Computed values

The recoil ejection of Ga(OH) from the surface of rearranged form of amorphous InGaZnO4 with OH (individual trajectory after a 16.61 eV surface-normal kick toward the vacuum on Ga(OH) as a whole, linked to the slab by 3 Ga–O bonds, its Ga located 2.48 Å below the uppermost atom, 1.16 nm² cell at 0 K) was studied in r2SCAN molecular dynamics (remark: may be off, as the trajectory didn't conserve energy well; a learned potential made the glass), where its normal translational energy of Ga(OH) at t = 82.23 fs equals 3.78 eV, its normal translational energy of Ga(OH) at t = 100.23 fs equals 2.92 eV, its normal translational energy of Ga(OH) at t = 121.23 fs equals 2.52 eV, its normal translational energy of Ga(OH) at t = 143.43 fs equals 1.71 eV, its normal translational energy of Ga(OH) at t = 172.35 fs equals 1.01 eV and its normal translational energy of Ga(OH) at t = 205.35 fs equals 0.66 eV.